Calculations on Ag5Pd4Pr in P4/mmm (pair: Ag Pd) with a learned potential yield a minimum MLIP antisite pair formation energy (cells relaxed with the MLIP, not with DFT) of 0.04 eV and an energy above the parent crystal of the most favorable other chemical ordering, from a machine-learning interatomic potential in cells optimized by it and not by DFT (smallest cells, or any if clearly below the parent) of 4 meV atom⁻¹. With a learned potential, we obtain for HfCo2Si2 in I4/mmm (pair: Co Si) a minimum MLIP antisite pair formation energy (cells relaxed with the MLIP, not with DFT) of 2.57 eV and an energy above the parent crystal of the most favorable other chemical ordering, from a machine-learning interatomic potential in cells optimized by it and not by DFT (smallest cells, or any if clearly below the parent) of 254 meV atom⁻¹. With a learned potential, we obtain for BeCoNb4 in P4/mcc (pair: Be Co) a minimum MLIP antisite pair formation energy (cells relaxed with the MLIP, not with DFT) of -0.27 eV and an energy above the parent crystal of the most favorable other chemical ordering, from a machine-learning interatomic potential in cells optimized by it and not by DFT (smallest cells, or any if clearly below the parent) of -18 meV atom⁻¹. Calculations on As2Ba3Sr in P-3m1 (pair: Ba Sr) with a learned potential yield a minimum MLIP antisite pair formation energy (cells relaxed with the MLIP, not with DFT) of 0.00 eV and an energy above the parent crystal of the most favorable other chemical ordering, from a machine-learning interatomic potential in cells optimized by it and not by DFT (smallest cells, or any if clearly below the parent) of -3 meV atom⁻¹. Calculations on La6InGa in P4/mmm (pair: Ga In) with a learned potential yield a minimum MLIP antisite pair formation energy (cells relaxed with the MLIP, not with DFT) of 0.01 eV and an energy above the parent crystal of the most favorable other chemical ordering, from a machine-learning interatomic potential in cells optimized by it and not by DFT (smallest cells, or any if clearly below the parent) of 0.0 meV atom⁻¹. With a learned potential, we obtain for CHf4N3 in R-3m (pair: C N) a minimum MLIP antisite pair formation energy (cells relaxed with the MLIP, not with DFT) of -0.36 eV and an energy above the parent crystal of the most favorable other chemical ordering, from a machine-learning interatomic potential in cells optimized by it and not by DFT (smallest cells, or any if clearly below the parent) of -17 meV atom⁻¹. Calculations on LuScRuPt in F-43m (pair: Pt Ru) with a learned potential yield a minimum MLIP antisite pair formation energy (cells relaxed with the MLIP, not with DFT) of 0.03 eV and an energy above the parent crystal of the most favorable other chemical ordering, from a machine-learning interatomic potential in cells optimized by it and not by DFT (smallest cells, or any if clearly below the parent) of -16 meV atom⁻¹. With a learned potential, we obtain for PPdSr in P63/mmc (pair: P Pd) a minimum MLIP antisite pair formation energy (cells relaxed with the MLIP, not with DFT) of 1.34 eV and an energy above the parent crystal of the most favorable other chemical ordering, from a machine-learning interatomic potential in cells optimized by it and not by DFT (smallest cells, or any if clearly below the parent) of 2 meV atom⁻¹.